Calculated properties

bare monoclinic-phase ZrO<sub>2</sub> (-111) substrate, surface Zr atom (bonded to 5 O, and to 2 F of the adsorbate; 0.8 Å below the adsorbate-free surface's top heavy atom) beside reacted ClF3 (split into ClF (on O and Zr) and 2 × F (on Zr)), coverage 0.75 × 10¹⁴ cm⁻²
functional: HSE06 ΔSCF on r²SCAN+rVV10 geometries
remark: its lab check passed, but had no case like this; its calibration, in a metal, may not carry over; other products may be lower; less sure for a transition metal in a compound
core-level Zr 3d5/2 binding energy (from the vacuum level of the adsorbate-free surface, calibrated to one measured line): 187.01 eV